Computed values

| Crystal | Space group | System | Theory | Remark | Result |
|---|---|---|---|---|---|
| zinc-blende GaAs | F-43m, no. 216 | nickel incorporated on the gallium sublattice (Ni_Ga), defect conc. 1E20/cm3, q = -1, 2 unpaired e⁻, excl. free-carrier scattering | r2SCAN + T-matrix and Boltzmann transport | this method missed its lab check on dopants that give free carriers; leaves out scattering by the defect's spin or reorientation | lattice thermal conductivity at 300 K (with only the defect's mass change) 42.0 W/(m K) |
| gaseous CrOCl3⁻ | - | triplet, anion of: trichlorooxochromium | ωB97X-D3(BJ) | - | Hirshfeld charge on the Cr atom 0.47 e; Hirshfeld charge on the O atom -0.36 e; Hirshfeld charge on each Cl atom -0.37 e; Hirshfeld spin population on the Cr atom 1.93; Hirshfeld spin population on the O atom -0.12; Hirshfeld spin population on each Cl atom 0.06 |
| amorphous InGaZnO4 quenched at 270 K/ps | - | O atom (bonded to 2 In, 1 Ga and 1 Zn at 1.89 to 2.24 Å), undefected host, quenched structure no. 2 | LAK on r2SCAN geometries | such values missed their lab check; a learned potential made the glass | quadrupole coupling C_Q of ¹⁷O 2.16 MHz |
| AlPd | P213, no. 198 | Al substituting for Pd and paired with an Pd self-interstitial, lowest-energy configuration found | r2SCAN + dilute-defect thermodynamics with r2SCAN vibrations | not checked against measurements | log10 of the equilibrium concentration per lattice site at 400 °C (stoichiometric crystal) -24.4; log10 of the equilibrium concentration per lattice site at 400 °C (0.2 at.% excess Al) -20.3; log10 of the equilibrium concentration per lattice site at 400 °C (0.2 at.% excess Pd) -28.5 |
| alpha-Al2O3 | R-3c, no. 167 | calcium incorporated on the aluminum sublattice (Ca_Al), net magnetization 2 μB (q = +1), 1 μB (q = 0) | r2SCAN meta-GGA | from an extrapolated curve; such values missed their lab check | relaxation energy (charge +1, from the geometry of charge 0) 0.52 eV; Huang Rhys factor (charge +1, from the geometry of charge 0) 7.1 |
| amorphous phase of In-Ga-Zn-O with 5:1:3 cation stoichiometry | - | O atom (bonded to 2 Ga and 2 Zn; 3.51 Å from the defect) at an O vacancy holding one H (charge +1; as H on metal; the missing O was bonded to 1 Ga and 2 Zn; nearest metals Ga at 1.9 Å, Zn at 2.0 Å, Zn at 2.3 Å, In at 3.0 Å and Ga at 3.4 Å) | r2SCAN meta-GGA | such values missed their lab check; a learned potential made the glass | quadrupole coupling C_Q of ¹⁷O 3.19 MHz; field-gradient asymmetry η 0.82 |
| the gas-phase dissociative ionization e⁻ + SiOClBr → SiOBr⁺ + Cl + 2 e⁻ | - | - | ωB97M-V//ωB97X-D3(BJ) | not checked against measurements | thermochemical threshold energy at 0 K 13.32 eV |
| gas-phase reaction SiH2Cl2 → SiH2Cl + Cl | - | - | a collision-limit estimate on ωB97M(2)//PBE0-D3(BJ) with Lindemann falloff | not checked against measurements | log10 of an upper bound on the rate constant in s⁻¹ (300 °C, in 100 Pa of N2) -26.9 |
| polar orthorhombic (Pca21) HfO2 with Al on 6.25% of the cation sites and compensating vacancies on 1.56% of the O sites, with the dopants filling adjacent cation planes in turn, normal to the polar phase's b axis | - | stress-free, Hf30Al2O63 cell | DFT (PBEsol) | - | mean static permittivity (at fixed strain) 23.0; static permittivity along the long axis a (at fixed strain) 19.1; static permittivity along b (at fixed strain) 25.1; static permittivity along the polar axis c (at fixed strain) 24.9 |
| reaction 7 AlH3(N(CH3)3)(g) + TiI4(g) → Al3Ti(s) + 4 AlH2I(g) + 7 N(CH3)3(g) + 13/2 H2(g) | - | - | rev-vdW-DF2 | this method missed its lab check, putting depositions too far uphill | electronic reaction energy 2.79 eV; reaction free energy with each gas at 1 bar (200 °C) -3.76 eV; reaction free energy with each gas at 1 bar (300 °C) -4.99 eV; reaction free energy with each gas at 1 bar (400 °C) -6.23 eV |
| MoO2Br2* on Zn-precovered Mo(110), 14.3 Zn nm⁻² | - | in-plane cell area 1.12 nm² | rev-vdW-DF2 | this method missed its lab check on clean surfaces; it may split as it lands | change in adsorption energy from the clean surface (positive if weaker) 4.11 eV |
| a-GaZnO (Ga:Zn = 5:1) | - | O atom (bonded to 2 Ga and 1 Zn; 3.86 Å from the defect) at an O vacancy (charge +2; the missing O was bonded to 2 Ga and 2 Zn; nearest metals Ga at 2.2 Å, Ga at 2.4 Å, Zn at 2.5 Å, Zn at 2.7 Å and Ga at 3.0 Å) | r2SCAN meta-GGA | such values missed their lab check; a learned potential made the glass; includes a lasting rearrangement of the glass; the sign means little, as η is near 1 | quadrupole coupling C_Q of ¹⁷O 4.89 MHz; field-gradient asymmetry η 0.93 |
| a-InZnO (In:Zn = 1:3) | - | O atom (bonded to 2 In and 2 Zn; 3.90 Å from the defect) (the lower in coupling of 2 such) at an O vacancy holding one H (charge -1; as H on metal; the missing O was bonded to 1 In and 3 Zn; nearest metals In at 1.4 Å, Zn at 1.8 Å, Zn at 2.1 Å, Zn at 2.7 Å and Zn at 3.3 Å) | LAK on r2SCAN geometries | such values missed their lab check; a learned potential made the glass; it may ionize in a larger cell; metals trap two of the electrons, and in HSE06 such forms are almost never as stable as charge +1; the sign means little, as η is near 1 | quadrupole coupling C_Q of ¹⁷O -2.40 MHz |
| SiH3Cl on clean C54-TiSi2(001) | - | intact molecule, surface coverage 0.64 nm^-2 | rev-vdW-DF2 | the thin slab distorts; the surface is metastable, as it has a lower form; at best metastable, as a reacted form is lower in r2SCAN+rVV10 | shortest bond from adsorbate Si to surface Ti 2.61 Å |
| wurtzite GaN | P63mc, no. 186 | iron incorporated on the gallium sublattice (Fe_Ga), net magnetization 5 μB (q = 0), 4 μB (q = -1) | HSE06 hybrid DFT | this level is far from its measurements; such values missed their lab check | relaxation energy (charge 0, from the geometry of charge -1) 0.55 eV; Huang Rhys factor (charge 0, from the geometry of charge -1) 7.5; effective phonon energy (charge 0, along the 0/-1 configuration coordinate) 68 meV; relaxation energy (charge -1, from the geometry of charge 0) 0.53 eV; Huang Rhys factor (charge -1, from the geometry of charge 0) 7.6; effective phonon energy (charge -1, along the 0/-1 configuration coordinate) 64 meV |
| amorphous phase of In-Ga-Zn-O with 4:1:1 cation stoichiometry | - | O atom (bonded to 2 In and 1 Ga at 1.90 to 2.09 Å), undefected host, quenched structure no. 3 | LAK on r2SCAN geometries | such values missed their lab check; a learned potential made the glass | quadrupole coupling C_Q of ¹⁷O 4.38 MHz |